We ran r2SCAN+rVV10 on the reaction Si-N + HBr → Si-Br + H-N of one molecule with one Si-N bond in vitreous Hf2Si2O5N2 (attack on Si bonded to 2 O and 2 N, at one 1.78 Å bond chosen for a low-energy TS, the leaving N linked to 1 Si and 3 Hf with angles of 98°, 112° and 136° to that bond) (remark: a learned potential made the glass; the highest of 2 saddles; a higher saddle may lie on the way) and found that its calculated Eg(Γ) at the transition state is 2.71 eV.

When a single N atom on freestanding graphene with one O-substituted nanopore (six-carbon ring removed, all 6 rim C atoms replaced) is calculated with r2SCAN+rVV10 (remark: r2SCAN+rVV10 missed the one such barrier measured; bonds of the sheet break open; only between two bound sites, not for getting free; leaving the opening costs more), the Ea for sheet penetration from the landing site is 0.44 eV and the permeation barrier from the most stable adsorption site is 1.46 eV.

When Ga on Al's site near the interface of amorphous Al2O3 on amorphous InGa3Zn2O8 (5.1 Å into the amorphous Al2O3 from interface 1, at a site bonded to 6 O) is calculated with HSE06 (remark: one site in one model), the integrated spin density in charge state 0 is 0.00 μ_B, the d_min of the Ga atom (bond to O, q = 0) is 1.840 Å and the IAO partial charge on Ga (charge state 0) is 1.15 e.

We ran r2SCAN on the point defect P_{i} in TiN (titanium nitride) (No. 225) (lowest-energy site, P kicks out N and occupies its site, P coordinated by 6 Ti and 2 N, host N displaced off-lattice) (remark: rough, from a coarse k-mesh) and found that its relaxation volume ΔV_rel is 23.1 Å3.